Computed values

Compound	Case	Theory	Remark	Result
nitrogen vacancy near the Si3N4/Si(001) interface	2.1 Å into the amorphous Si3N4 from interface 1, total charge +1, reaction: among the atoms of the N vacancy + H2, a step that breaks Si-Si and H-H and forms Si-H and Si-H	DFT (r2SCAN)	one path at one site in one model; a more direct path may be much lower; not checked against measurements	forward energy barrier 1.22 eV; back-reaction barrier, Eb,rev 2.33 eV
an O vacancy near the interface of amorphous SiO2 on amorphous InGaZnO4 (model 2)	6.6 Å into the amorphous InGaZnO4 from interface 1, total charge +1, reaction: H in the O vacancy → the vacancy + H on a nearby anion	DFT (r2SCAN)	one path at one site in one model; not checked against measurements	forward energy barrier 1.39 eV
an O vacancy near the interface of amorphous Al2O3 on amorphous InGaZnO4	6.6 Å into the amorphous InGaZnO4 from interface 2, total charge +2, reaction: H in the O vacancy + H on a nearby anion → the vacancy + H2	DFT (r2SCAN)	one path at one site in one model; the reactants have a lower arrangement; not checked against measurements	forward energy barrier 0.18 eV; reaction energy -0.33 eV
C₃≡Si• centre near the nitrided SiO2/4H-SiC interfaces on the polar faces	0.7 Å into the 4H-SiC from interface 1, the Si face, (0001), of 4H-SiC against nitrided SiO2, total charge 0, reaction: Si-H → bare Si + H in a nearby bond	RPBE	one path at one site in one model; the bonds that change differ from those named; the same calculation in HSE06 missed its lab check	forward energy barrier 4.22 eV; back-reaction barrier, Eb,rev 0.41 eV; reaction energy 3.82 eV
ordinary bond between two As atoms in the near-interface region of Al2O3 on (001)-oriented, As-terminated GaAs	1.0 Å into the GaAs from interface 1, the upper As-terminated (001) face of GaAs against Al2O3, total charge 0, reaction: As-As + H2O → As-OH + H-As	DFT (r2SCAN)	one path at one site in one model; an end point may not be fully relaxed; more than one step, with one saddle converged; not checked against measurements	forward energy barrier 1.64 eV; back-reaction barrier, Eb,rev 0.38 eV
near-interface V_O, SiO2 on Si-strained Si0.75Ge0.25(001)	5.7 Å into the amorphous SiO2 from interface 1, total charge 0, reaction: Si-Si + H2 → Si-H + H-Si	HISS	one path at one site in one model; not checked against measurements	forward energy barrier 1.80 eV; back-reaction barrier, Eb,rev 3.99 eV; reaction energy -2.19 eV
host O atom near the interface of a-HfO2 on a-InGaZn4O7	2.9 Å into the amorphous InGaZn4O7 from interface 2, total charge +1, reaction: O-H → H on another O, sought towards the channel's middle	HISS	one path at one site in one model; the reactants have a lower arrangement; not checked against measurements	forward energy barrier 0.45 eV; reaction energy 0.29 eV
near-interface N dangling bond back-bonded to two Si for Si3N4 on polar GaN faces	4.8 Å into the amorphous Si3N4 from interface 2, the N face, (000-1), of GaN against Si3N4, total charge 0, reaction: N• + H2 → N-H + H	r²SCAN+rVV10	one path at one site in one model; not checked against measurements	forward energy barrier 0.06 eV; back-reaction barrier, Eb,rev 0.48 eV; reaction energy -0.42 eV
single O vacancy in the near-interface region of an amorphous SiO2/(-201)-oriented β-Ga2O3 structure	1.0 Å into the β-Ga2O3 from interface 1, total charge +1, reaction: H in the O vacancy → the vacancy + H on a nearby anion	DFT (r2SCAN)	one path at one site in one model; not checked against measurements	forward energy barrier 1.69 eV; back-reaction barrier, Eb,rev 2.40 eV; reaction energy -0.72 eV
O vacancy near the o-HfO2(100)/a-SiO2 interface	0.7 Å into the orthorhombic HfO2 from interface 1, total charge 0, reaction: among the atoms of the O vacancy + H2, a step that breaks O-Si and forms Hf-O and Hf-H	RPBE	one path at one site in one model; a more direct path may be much lower; the start was held apart, and is no minimum; a doubtful saddle; no saddle lies above both ends; not checked against measurements	forward energy barrier 0.00 eV
a Si dangling bond (backed by two O and one Si) near the interface of SiO2 on Si(001) (model 2)	0.9 Å into the amorphous SiO2 from interface 1, total charge 0, reaction: Si-H + HCl → Si-Cl + H2	hybrid DFT (HSE06)	one path at one site in one model; not checked against measurements	forward energy barrier 1.54 eV; back-reaction barrier, Eb,rev 1.43 eV; reaction energy 0.11 eV
an O vacancy near the interface of amorphous HfO2 on amorphous InGa3Zn2O8	6.3 Å into the amorphous InGa3Zn2O8 from interface 1, total charge +2, reaction: H in the O vacancy + H on a nearby anion → the vacancy + H2	DFT (r2SCAN)	one path at one site in one model; the H2 is bound to the site; a doubtful saddle; no saddle lies above both ends; not checked against measurements	forward energy barrier 1.16 eV
Si dangling bond back-bonded to two Si and one O near the interface of the HfO2/SiO2/Si(001) stack	0.5 Å into the Si from interface 4, the lower (001) face of Si against SiO2, total charge 0, reaction: Si-H + H2S → Si-SH + H2	DFT (r2SCAN)	one path at one site in one model; not checked against measurements	forward energy barrier 1.57 eV
oxygen vacancy near the GeO2/Ge(001) interface	5.1 Å into the amorphous GeO2 from interface 2, total charge 0, reaction: Ge-Ge + H2 → Ge-H + H-Ge	DFT (r2SCAN)	one path at one site in one model; may include a change elsewhere in the stack; not checked against measurements	forward energy barrier 1.54 eV; back-reaction barrier, Eb,rev 2.44 eV; reaction energy -0.90 eV
a Si dangling bond (backed by three Si) near the interface of Al2O3 on Si(001)	0.9 Å into the Si from interface 1, the upper (001) face of Si against Al2O3, total charge 0, reaction: Si• + H2 → Si-H + H	LC-ωPBE	one path at one site in one model; the bonds that change differ from those named; the released atom ends up bonded, not free; the same calculation in HSE06 missed its lab check	forward energy barrier 1.05 eV; back-reaction barrier, Eb,rev 1.76 eV; reaction energy -0.70 eV
Si4O5N2 on Si(001)	Si dangling bond (backed by three Si, a centre of the Pb family) near the interface, 0.9 Å into the Si from interface 1, total charge 0, reaction: Si-H → bare Si + H on a nearby anion	hybrid DFT (HSE06)	one path at one site in one model; the bonds that change differ from those named; this method missed its lab check	forward energy barrier 2.00 eV; back-reaction barrier, Eb,rev 0.89 eV; reaction energy 1.11 eV